Computed values

[PBE] TiBr4 (space group C2/c), +1.2% biaxial strain in the (001) plane (remark: doubtful): hole conductivity effective mass (directional harmonic mean) = 1.003 m_e
[PBE] ordered Ga0.75Al0.25As (space group P3m1, trigonal), at 2 GPa: hole conductivity effective mass (directional harmonic mean) = 0.117 m_e
[GLLB-SC] ordered Hf0.75Zr0.25S1.25Se0.75 (space group Pm, monoclinic), +4.5% uniaxial strain along [100]: hole conductivity effective mass (directional harmonic mean) = 0.359 m_e
[r²SCAN] ScTaO4 (space group Cmc21), at 5 GPa (remark: doubtful): hole conductivity effective mass (directional harmonic mean) = 1.570 m_e
[PBE] potassium gold fluoride KAuF4 (space group I4/mcm, tetragonal) (remark: doubtful): hole conductivity effective mass (directional harmonic mean) = 3.647 m_e
[PBE+U] TiWO5 (space group Cc), +1.6% biaxial strain in the (100) plane: hole conductivity effective mass (directional harmonic mean) = 3.184 m_e
[GLLB-SC] vacancy-ordered double perovskite Cl6Cs2Pt, +1.5% biaxial strain in the (001) plane, other dimensions held (remark: doubtful): hole conductivity effective mass (directional harmonic mean) = 4.727 m_e
[r²SCAN] cubic AlSb, -0.5% uniaxial strain along [111]: hole conductivity effective mass (directional harmonic mean) = 0.204 m_e; vs measured: unstrained AlSb (F-43m): hole mass = 0.4 m_e (mean value)
[SCAN] 3C-CSi (space group F-43m, cubic): hole conductivity effective mass (directional harmonic mean) = 0.473 m_e; vs measured: hole mass = 0.45 m_e (3C)
[PBE] ordered Ba0.5Sr0.5TiO3 (space group Amm2, orthorhombic), +2.4% shear strain between [010] and [001] (remark: doubtful): hole conductivity effective mass (directional harmonic mean) = 1.248 m_e
[PBE+SOC] platinum zirconium titanium sulfide PtZrTiS6, atomically thin sheet, +3% biaxial strain in its plane: hole conductivity effective mass (directional harmonic mean) = 0.548 m_e
[r²SCAN] O12Si3Sn2Ti (space group P2, monoclinic) (remark: doubtful): hole conductivity effective mass (directional harmonic mean) = 5.922 m_e